| Crystal | Space group | Case | Functional | Remark | Isotropic hyperfine constant a_iso of ¹³⁹La [MHz] | Axial component T of the ¹³⁹La A-tensor (A∥ = a_iso + 2T) [MHz] |
|---|---|---|---|---|---|---|
| hexagonal lanthana | P-3m1 | defect pair of a vacant O site and an Y-for-La substitution (VO–YLa), charge -1, spin 1/2, on the O site with 6 La at a mean 2.73 Å, about C1 symmetry, nucleus: La with 7 O at 2.31 to 2.77 Å, 3.96 Å from the atom with the most spin | DD-PBE0 on HSE06 geometries | this charge is never the stable one; the defect's images may have set the spin's place; the isotropic part lacks core polarization | 14.7 | 0.30 |